Formula & Space group & System & Functional & Remark & Substitution energy [eV] \\
\hline
Mg2SnSiN4 & P21 & C substituting for N (site 4 of 4), 1 in 16 & HSE06 & - & 3.65 \\
MgTiNi2Sb2 & I-42d & Co substituting for Ni, 1 in 8 & BEEF-vdW & doubtful: it includes the strain energy of another functional's geometry & 0.42 \\
LiRuPb2O6 & P21/c & Cl substituting for O (site 3 of 3), 1 in 24 & PBEsol & doubtful & 1.06 \\
Zn3Hf3N & Fd-3m & lead on the hafnium site, 1 of 12 replaced & HSE06 & doubtful: it includes the strain energy of another functional's geometry & 3.18 \\
CuAu-ordered copper indium disulfide & P-4m2 & manganese on the copper site, 1 of 8 replaced & PBEsol & - & 0.73 \\
argutite (germanium oxide) & - & molybdenum on the germanium site, 1 of 8 replaced & PBEsol & doubtful: the cell isn't fully relaxed & 0.44 \\
Cd4Mg2Se5Te & P1 & phosphorus on the selenium site (site 5 of 5), 1 of 20 replaced & SG4 & doubtful: it includes the strain energy of another functional's geometry & 2.32 \\
NbIr & P4/mmm & Bi substituting for Ir, 1 in 16 & HSE06 & doubtful: it includes the strain energy of another functional's geometry & 1.50 \\
Y6PtIn2 & P-62m & Zr substituting for Y (14-fold site), 1 in 18 & r2SCAN & - & 0.33 \\
SrMoN3 & P1 & As substituting for N (site 4 of 6), 1 in 18 & PET-OMat-S (machine-learned potential) & - & 2.35 \\
Ga2In5AsSb6 & Cm & lead on the gallium site (next to 1 As and 3 Sb), 1 of 6 replaced & HSE06 & doubtful: it includes the strain energy of another functional's geometry & 1.01 \\
Y6PAs5 & C2/m & Zr substituting for Y (site 1 of 2), 1 in 18 & BLYP & doubtful: it includes the strain energy of another functional's geometry & 1.08 \\
AgTi2 & I4/mmm & lead on the silver site, 1 of 9 replaced & LDA & doubtful: it includes the strain energy of another functional's geometry & 0.14 \\
ZrTaCo4 & F-43m & Ir substituting for Co, 1 in 16 & PBEsol & - & -0.51 \\
CdAt3 & C2 & tellurium on the astatine site (site 1 of 4), 1 of 24 replaced & HSE06 & doubtful: it includes the strain energy of another functional's geometry & 1.88 \\
SrSc2O4 (strontium scandate) & Fd-3m & mercury on the scandium site, 1 of 8 replaced & r2SCAN & - & 9.78 \\